Simulation summary

An O atom (neighbours Zn at 1.89 Å (which has 3 O), In at 2.11 Å (5 O), In at 2.17 Å (5 O); 2.7 Å from the defect) at an O vacancy (charge 0; the missing O was bonded to 2 Ga and 1 Zn; nearest metals Ga at 1.4 Å, Ga at 1.6 Å, Zn at 2.2 Å, Ga at 3.3 Å and In at 3.3 Å) in underdense amorphous InGaZnO₄ of density 5.24 g/cm³ was studied in HSE06 on r2SCAN geometries (remark: such values missed their lab check; a learned potential made the glass), where its quadrupole coupling C_Q of ¹⁷O equals 5.49 MHz and its field-gradient asymmetry η equals 0.25.
An O atom (bonded to 3 In and 1 Zn; 3.35 Å from the defect) at an O vacancy holding one H (charge +1; as H on metal; the missing O was bonded to 1 In and 2 Ga; nearest metals Ga at 1.8 Å, In at 2.3 Å, Ga at 2.7 Å, In at 3.6 Å and In at 3.6 Å) in In-Ga-Zn oxide (amorphous, 4:1:1 metal atomic ratio) was studied in HSE06 on r2SCAN geometries (remark: such values missed their lab check; a learned potential made the glass; the sign means little, as η is near 1), where its quadrupole coupling C_Q of ¹⁷O equals 3.17 MHz.
An O atom (bonded to 4 In; 3.37 Å from the defect) at an O vacancy holding one H (charge +1; as H on metal; the missing O was bonded to 3 In; nearest metals In at 1.9 Å, In at 2.0 Å, In at 2.9 Å, In at 3.6 Å and In at 3.7 Å) in In₂O₃ (amorphous) was studied in HSE06 on r2SCAN geometries (remark: such values missed their lab check; a learned potential made the glass), where its quadrupole coupling C_Q of ¹⁷O equals -3.44 MHz.
Within LAK on r2SCAN geometries, an O atom (bonded to 2 Ga; 3.09 Å from the defect) at an O vacancy (charge 0; the missing O was bonded to 3 Ga; nearest metals Ga at 1.6 Å, Ga at 1.6 Å, Ga at 2.4 Å, Ga at 3.2 Å and Zn at 3.4 Å) in In-Ga-Zn oxide (amorphous, 1:2:1 metal atomic ratio) (remark: such values missed their lab check; a learned potential made the glass) is found to have a quadrupole coupling C_Q of ¹⁷O of -5.23 MHz.
An O atom (bonded to 3 In and 1 Ga; 3.83 Å from the defect) at an O vacancy holding two H (charge +2; as one H on metal and a hydroxyl; the missing O was bonded to 4 In; nearest metals In at 2.1 Å, In at 2.3 Å, In at 2.6 Å, In at 2.6 Å and In at 3.3 Å) in In-Ga-Zn oxide (amorphous, 4:2:3 metal atomic ratio) was studied in DFT-r2SCAN (remark: such values missed their lab check; a learned potential made the glass), where its quadrupole coupling C_Q of ¹⁷O equals -2.43 MHz and its field-gradient asymmetry η equals 0.82.
Within HSE06 on r2SCAN geometries, an O atom (bonded to 1 Ga and 2 Zn at 1.83 to 2.02 Å) in amorphous GaZnO_x (Ga/Zn = 1/2) (quenched structure 1, no defects) (remark: such values missed their lab check; a learned potential made the glass) is found to have a quadrupole coupling C_Q of ¹⁷O of 5.06 MHz.
An O atom (bonded to 3 Ga; 3.58 Å from the defect) at an O vacancy holding one H (charge -1; as H on metal; the missing O was bonded to 2 In and 2 Zn; nearest metals In at 1.3 Å, In at 1.7 Å, In at 2.8 Å, Zn at 3.8 Å and Ga at 3.8 Å) in In-Ga-Zn oxide (amorphous, 3:1:2 metal atomic ratio) was studied in LAK on r2SCAN geometries (remark: such values missed their lab check; a learned potential made the glass; metals trap two of the electrons, and in HSE06 such forms are almost never as stable as charge +1), where its quadrupole coupling C_Q of ¹⁷O equals 5.53 MHz.
Within DFT-r2SCAN, an O atom (bonded to 1 Ga and 3 Zn; 3.52 Å from the defect) at an O vacancy holding two H (charge 0; as two H on metals; the missing O was bonded to 1 In, 1 Ga and 1 Zn; nearest metals Zn at 1.5 Å, Ga at 2.0 Å, In at 2.2 Å, Ga at 2.8 Å and Zn at 3.7 Å) in In-Ga-Zn oxide (amorphous, 2:1:1 metal atomic ratio) (remark: such values missed their lab check; a learned potential made the glass) is found to have a quadrupole coupling C_Q of ¹⁷O of 3.64 MHz and a field-gradient asymmetry η of 0.13.
Within DFT-r2SCAN, an O atom (bonded to 1 Ga and 2 Zn; 3.40 Å from the defect) at an O vacancy (charge 0; the missing O was bonded to 2 In and 1 Ga; nearest metals In at 2.0 Å, In at 2.4 Å, Ga at 2.6 Å, Zn at 3.1 Å and In at 3.8 Å) in In-Ga-Zn oxide (amorphous, 1:1:2 metal atomic ratio) (remark: such values missed their lab check; a learned potential made the glass) is found to have a quadrupole coupling C_Q of ¹⁷O of 4.46 MHz and a field-gradient asymmetry η of 0.19.
Within r2SCAN with semicore states, an O atom (bonded to 3 Ga at 1.86 to 1.91 Å) in amorphous InGaO_x (In/Ga = 1/2) (quenched structure 2, no defects) (remark: such values missed their lab check; a learned potential made the glass) is found to have a quadrupole coupling C_Q of ¹⁷O of 6.70 MHz.
Within HSE06 on r2SCAN geometries, an O atom (bonded to 2 Ga and 1 Zn; to 2 Ga and 2 Zn without the defect; 2.90 Å from the defect) at interstitial H (charge +1; as a hydroxyl; nearest metals Ga at 2.2 Å, Ga at 2.3 Å, Ga at 2.6 Å, Ga at 2.8 Å and Ga at 3.4 Å) in amorphous GaZnO_x (Ga/Zn = 2/1) (remark: such values missed their lab check; a learned potential made the glass) is found to have a quadrupole coupling C_Q of ¹⁷O of 5.67 MHz.
An O atom (bonded to 1 In and 2 Zn at 1.88 to 2.09 Å) in amorphous InZnO_x (In/Zn = 1/5) (quenched structure 1, no defects) was studied in LAK on r2SCAN geometries (remark: such values missed their lab check; a learned potential made the glass), where its quadrupole coupling C_Q of ¹⁷O equals 3.39 MHz.
An O atom (bonded to 4 In; 3.76 Å from the defect) at interstitial H (charge -1; as H on metal; nearest metals Zn at 1.6 Å, Zn at 1.7 Å, In at 3.0 Å, Zn at 3.3 Å and In at 3.4 Å) in amorphous InZnO_x (In/Zn = 2/1) was studied in DFT-r2SCAN (remark: such values missed their lab check; a learned potential made the glass; usually not the lowest form at this charge), where its quadrupole coupling C_Q of ¹⁷O equals -1.37 MHz and its field-gradient asymmetry η equals 0.67.
Within HSE06 on r2SCAN geometries, an O atom (bonded to 4 In; 3.55 Å from the defect) at interstitial H (charge +1; as a hydroxyl; nearest metals Zn at 2.3 Å, In at 2.6 Å, In at 2.7 Å, In at 2.8 Å and In at 2.9 Å) in In-Ga-Zn oxide (amorphous, 5:1:3 metal atomic ratio) (remark: such values missed their lab check; a learned potential made the glass; the sign means little, as η is near 1) is found to have a quadrupole coupling C_Q of ¹⁷O of 1.94 MHz.
Within DFT-r2SCAN, an O atom (bonded to 2 In and 1 Ga; 3.60 Å from the defect) at interstitial H (charge -1; as a hydroxyl; nearest metals Ga at 2.3 Å, In at 2.6 Å, In at 2.7 Å, Ga at 2.7 Å and In at 2.9 Å) in In-Ga-Zn oxide (amorphous, 2:2:1 metal atomic ratio) (remark: such values missed their lab check; a learned potential made the glass; the structure isn't a minimum in HSE06; metals trap two of the electrons, and in HSE06 such forms are almost never as stable as charge +1; the sign means little, as η is near 1) is found to have a quadrupole coupling C_Q of ¹⁷O of 2.85 MHz and a field-gradient asymmetry η of 0.91.
Within HSE06 on r2SCAN geometries, an O atom (bonded to 1 In and 3 Zn at 1.95 to 2.22 Å) in amorphous InZnO_x (In/Zn = 1/3) (quenched structure 2, no defects) (remark: such values missed their lab check; a learned potential made the glass) is found to have a quadrupole coupling C_Q of ¹⁷O of 1.62 MHz.
An O atom (bonded to 4 In; 3.72 Å from the defect) at an O vacancy (charge 0; the missing O was bonded to 3 In; nearest metals In at 1.8 Å, In at 2.3 Å, In at 2.3 Å, In at 3.1 Å and In at 3.6 Å) in amorphous In-Ga-Zn oxide (In:Ga:Zn = 10:1:1) was studied in HSE06 on r2SCAN geometries (remark: such values missed their lab check; a learned potential made the glass; it may ionize in a larger cell; the sign means little, as η is near 1), where its quadrupole coupling C_Q of ¹⁷O equals -2.54 MHz.
Within DFT-r2SCAN, an O atom (bonded to 2 In and 1 Ga at 1.83 to 2.15 Å) in amorphous InGaO_x (In/Ga = 2/1) (quenched structure 1, no defects) (remark: such values missed their lab check; a learned potential made the glass) is found to have a quadrupole coupling C_Q of ¹⁷O of 5.23 MHz and a field-gradient asymmetry η of 0.43.
An O atom (bonded to 1 In and 2 Zn; 2.84 Å from the defect) at an O vacancy (charge 0; the missing O was bonded to 4 In; nearest metals In at 1.5 Å, In at 2.1 Å, In at 2.2 Å, In at 2.6 Å and Zn at 3.7 Å) in amorphous In-Ga-Zn oxide (In:Ga:Zn = 5:1:6) was studied in DFT-r2SCAN (remark: such values missed their lab check; a learned potential made the glass), where its quadrupole coupling C_Q of ¹⁷O equals -5.74 MHz and its field-gradient asymmetry η equals 0.42.
An O atom (bonded to 1 In, 1 Ga and 2 Zn at 1.86 to 2.20 Å) in In-Ga-Zn oxide (amorphous, 1:4:1 metal atomic ratio) (quenched structure 2, no defects) was studied in LAK on r2SCAN geometries (remark: such values missed their lab check; a learned potential made the glass), where its quadrupole coupling C_Q of ¹⁷O equals -2.92 MHz.
Within DFT-r2SCAN, an O atom (bonded to 3 In; to 3 In and 1 Zn without the defect; 2.76 Å from the defect) at an O vacancy holding one H (charge -1; as H on metal; the missing O was bonded to 1 In and 3 Zn; nearest metals In at 1.9 Å, Zn at 1.9 Å, Zn at 2.3 Å, Zn at 2.4 Å and Zn at 3.6 Å) in amorphous InZnO_x (In/Zn = 1/2) (remark: such values missed their lab check; a learned potential made the glass; it may ionize in a larger cell; metals trap two of the electrons, and in HSE06 such forms are almost never as stable as charge +1) is found to have a quadrupole coupling C_Q of ¹⁷O of 1.50 MHz and a field-gradient asymmetry η of 0.89.
An O atom (bonded to 2 In and 1 Ga at 1.84 to 2.13 Å) in amorphous InGaO_x (In/Ga = 1/1) (quenched structure 1, no defects) was studied in HSE06 on r2SCAN geometries (remark: such values missed their lab check; a learned potential made the glass), where its quadrupole coupling C_Q of ¹⁷O equals 5.86 MHz.
An O atom (bonded to 3 In; 1.53 Å from the defect) at interstitial H (charge -1; as a hydroxyl; nearest metals In at 2.5 Å, In at 2.6 Å, In at 2.6 Å, In at 2.7 Å and In at 3.0 Å) in amorphous InZnO_x (In/Zn = 5/1) was studied in DFT-r2SCAN (remark: such values missed their lab check; a learned potential made the glass; it may ionize in a larger cell; metals trap two of the electrons, and in HSE06 such forms are almost never as stable as charge +1; includes a lasting rearrangement of the glass), where its quadrupole coupling C_Q of ¹⁷O equals 3.11 MHz and its field-gradient asymmetry η equals 0.15.
An O atom (bonded to 4 In at 2.18 to 2.32 Å) in amorphous InGaO_x (In/Ga = 3/1) (quenched structure 2, no defects) was studied in HSE06 on r2SCAN geometries (remark: such values missed their lab check; a learned potential made the glass), where its quadrupole coupling C_Q of ¹⁷O equals 3.63 MHz.